| crystal | symmetry | system | theory | result | experimental value |
|---|---|---|---|---|---|
| rock-salt InP | Fm-3m | neutral In vacancy, 32-atom cell | r²SCAN | average outward breathing displacement of the defect's nearest neighbours 0.147 Å; largest displacement of a host atom 0.147 Å | - |
| spinel MgGa2O4 | Fd-3m | - | LDA | lattice constant a 8.280 Å | a = 8.28 Å (spinel, polycrystal) |
| CuCoAl2 intermetallic | P4/mmm, no. 123 | (110) face, t_film = 6.0 Å | MACE-MPA-0 (machine-learned potential) | surface formation energy 1.5 J/m2 | - |
| FeNiZnSn intermetallic | P4mm, no. 99 | - | GGA-PBE | softest optical mode frequency at q = 0 (negative if unstable) 102.6 cm⁻¹ | - |
| ordered W0.5Mo0.5SeTe | P3m1, no. 156 | neutral Li in an interstitial position (Li_i), 24-atom cell, μ_i = μ_i(pure element) | PET-OMat-S+D3(BJ) (machine-learned potential) | defect formation enthalpy ΔH_f -0.5 eV | - |
| Se1 Te1 V1 | P-3m1, no. 164 | - | LDA | magnetic moment 0.2 Bohr magnetons per atom | - |
| Al2 C1 S1 | R3m, no. 160 | (11-20) face, t_film = 6.9 Å | GGA-PBE | ionisation energy 4.8 eV | - |
| ordered PbSe0.5Te0.5 | Pmc2_1, no. 26 | (110) face, t_film = 6.3 Å | GGA-PBE | ionisation energy 4.5 eV | - |
| SnPbI4 | P2/m | - | PBE+D3(BJ) | average high-frequency dielectric constant 6.642; polarization-averaged long-wavelength refractive index 2.577 | - |
| Si2CGe | P63mc | B substituting for C, 1 in 8 | MACE-MPA-0 (machine-learned potential) | substitution energy -0.4 eV | - |
| magnesium phosphide Mg3P2 | P-3m1, no. 164 | (11-20) face, t_film = 12.4 Å | HSEsol | ionisation energy 4.7 eV | - |
| Ga4AlAs4Sb | Cm | - | GGA-PBEsol | min. internuclear distance 2.448 Å | - |
| hafnium oxide HfO2 | - | film with its surfaces parallel to the (001) planes, t ≈ 8 Å, outermost Hf atoms replaced with Ge | HSE06@PBE | ionisation energy 8.3 eV | - |
| palladium selenide PdSe2 | Pa-3, no. 205 | (001) face, t_film = 6.1 Å | RPBE | electronic DOS in a window of about ±0.2 eV centered on the Fermi energy 0.241 states/eV per atom | - |
| hafnium molybdenum nitride HfMoN2 | P-6m2, no. 187 | (11-20) face, t_film = 5.9 Å | vdW-DF-C09 | vacuum work function 3.7 eV | - |
| rock-salt SrS | Fm-3m | (110) surface, 16.9 Å film | GGA-PBE | surface formation energy 0.8 J/m2 | - |